First-principles data

## Cu3VO4 (space group I-42m)
DFT-PBE results
mass density: 5.34 g/cm^3
signed distance to the hull of all other phases (positive above): 57 meV per atom
cohesive energy per atom: 4.73 eV per atom

## K2ZrF6 (space group P-3m1)
DFT-PBE results
formation energy: -3.40 eV per atom

## Sr₂ZrReO₆ (space group Pmc2₁, #26)
DFT-r2SCAN results
formation energy: -2.95 eV per atom

## Mn₃ZnBi₄ (space group P6₃/mmc, #194)
r2SCAN+rVV10 results
formation energy: 0.01 eV per atom

## YScPd (space group Pnma, #62), species: O2
DFT-r2SCAN results
negative of the reaction energy for O₂ uptake: 12.78 eV per molecule
gravimetric O₂ uptake in the first step: 5.7 %

## NbV₃O₆ (space group R3, #146)
r2SCAN+U results
formation energy: -2.60 eV per atom

## UNi₂Ge₂ (space group I4/mmm, #139)
DFT-r2SCAN results
magnetization M: 0.00 μB/atom

## YTeI (space group Pmmn, #59)
DFT-HSE06 results
theoretical minimum vertical gap between the valence and conduction bands: 2.13 eV
theoretical SOC-corrected band gap: 1.86 eV

## Na₃AlAs₂ (space group Ibam, #72)
r2SCAN+rVV10 results
formation energy: -0.65 eV per atom

## W₃Re₃Os₂Al₈ (space group P4mm, #99)
DFT-r2SCAN results
magnetization M: 0.00 μB/atom

## spinel ZnSc₂S₄, gap: G0W0, wavelength: 480, thickness: 500
r2SCAN+rVV10 with independent particles and G0W0's gap results
spread in the absorption edge across light polarizations: 0.00 eV
α at λ = 480 nm: 0.48 per μm
theoretical maximum solar cell efficiency for a film 500 nm thick: 9.3 %
ion-clamped dielectric constant within the independent-particle approximation (IPA): 6.08

## FeCr₂Br₆ (space group Cc, #9)
r2SCAN+U+rVV10 results
largest atom-resolved magnetic moment: 3.61 μ_B
net magnetization: 0.00 T
FM stabilisation energy against the most favourable competing order: -10.4 meV per magnetic atom

## CoSn-type tantalum nitride
DFT-r2SCAN results
mass density: 14.07 g/cm^3
signed distance to the hull of all other phases (positive above): 478 meV per atom
cohesive energy per atom: 7.25 eV per atom
DOS(E_F): 0.10 per eV per atom
experiment: density 14.34 g/cm³ (B35 type); TaN (hexagonal, P-62m): cohesive energy 7.8 eV per atom (atomization enthalpy at 298 K, thermochemical cycle)

## Ac₂NiPdO₆ (space group C2/m, #12)
r2SCAN+U results
magnetization M: 0.00 μB/atom

## Mg₂In₂Se₅ (space group Imm2, #44)
r2SCAN+rVV10 results
formation energy: -0.99 eV per atom

## Sr₃Nb₂O₈ (space group R3̄m, #166)
DFT-r2SCAN results
magnetization M: 0.00 μB/atom

## RaPtI₆ (space group C2/c, #15), gap: HSE06, wavelength: 589, thickness: 500
r2SCAN+rVV10 with independent particles and HSE06's gap, where absorption reaches 1 per μm results
remark: by direct transitions alone, 0.40 eV above the indirect gap
photon energy at α = 1 × 10⁴ cm⁻¹: 1.70 eV

## Li2BeH4 (space group P21/c)
DFT-r2SCAN results
theoretical minimum vertical gap between the valence and conduction bands: 5.07 eV

## BePO3F (space group R3), compare: mixture
RPBE against the same mixture results
RPBE energy relative to the mixture of competing phases: 5 meV per atom

## LiBeCl₃ (space group C222₁, #20)
r2SCAN0 results
magnetization M: 0.00 μB/atom

## protactinium pentoxide (Pa₂O₅) (space group Cmmm, #65)
DFT-r2SCAN results
mass density: 6.91 g/cm^3
signed distance to the hull of all other phases (positive above): 45 meV per atom
cohesive energy per atom: 7.57 eV per atom
experiment: Pa2O5 (cubic fluorite-related, Fm-3m): density 11.14 g/cm³

## Lu₄B₂O₉ (space group Cm, #8)
PBE0 results
theoretical energy gap: 5.55 eV

## Fe₄Rh₅Sb (space group C2/m, #12)
DFT-PBE results
largest atom-resolved magnetic moment: 3.10 μ_B
net magnetization: 0.00 T
abs(P(E_F)): 0.0 %
FM stabilisation energy against the most favourable competing order: -18 meV per magnetic atom

## Ti2B2C (space group R-3m), compare: mixture
LDA against the same mixture results
E(compound) − E(competing-phase mixture) in DFT-LDA: 0.0 meV per atom